Compound & System & Theory & Remark & Result \\
\hline
vacuum-separated HfO2 (-111) slab containing 8 cation layers and constructed from the monoclinic structure (space group P21/c) & each surface carrying 4 added H2O per 44 Å² & r²SCAN+rVV10 & not checked against measurements & average bond length d_avg in cation layer 1 from the surface (mean of both sides of the slab) 2.134 Å; average bond length d_avg in cation layer 2 from the surface (mean of both sides of the slab) 2.125 Å; average bond length d_avg in cation layer 3 from the surface (mean of both sides of the slab) 2.125 Å; average bond length d_avg in cation layer 4 from the surface (mean of both sides of the slab) 2.125 Å \\
freestanding Hf0.5Zr0.5O2 membrane with (101) faces and 8 cation layers, derived from the polar oIII polymorph (Pca2_1) & polar axis c, Hf and Zr in alternate planes, with 1 × (O replaced by N on the positive face and H⁺ added on the negative face) per 37 Å² cell & r²SCAN+rVV10 & not checked against measurements & mean nearest-neighbor cation–anion distance in cation layer 1 from the polarization's positive face 2.047 Å; mean nearest-neighbor cation–anion distance in cation layer 2 from the polarization's positive face 2.128 Å; mean nearest-neighbor cation–anion distance in cation layer 3 from the polarization's positive face 2.150 Å; mean nearest-neighbor cation–anion distance in cation layer 4 from the polarization's positive face 2.138 Å; mean nearest-neighbor cation–anion distance in cation layer 5 from the polarization's positive face 2.140 Å; mean nearest-neighbor cation–anion distance in cation layer 6 from the polarization's positive face 2.139 Å \\
a free-standing (001) film of 6 cation layers cut from polar orthorhombic (Pca21) ZrO2 & polar axis c, with 3 H2O taken up on each face and 1 × (H⁺ taken off on the positive face and H⁺ added on the negative face) per 27 Å² cell & r²SCAN+rVV10 & not checked against measurements & mean nearest-neighbor cation–anion distance in cation layer 1 from the polarization's positive face 2.146 Å; mean nearest-neighbor cation–anion distance in cation layer 2 from the polarization's positive face 2.150 Å; mean nearest-neighbor cation–anion distance in cation layer 3 from the polarization's positive face 2.149 Å; mean nearest-neighbor cation–anion distance in cation layer 4 from the polarization's positive face 2.149 Å; mean nearest-neighbor cation–anion distance in cation layer 5 from the polarization's positive face 2.150 Å; mean nearest-neighbor cation–anion distance in cation layer 6 from the polarization's positive face 2.145 Å \\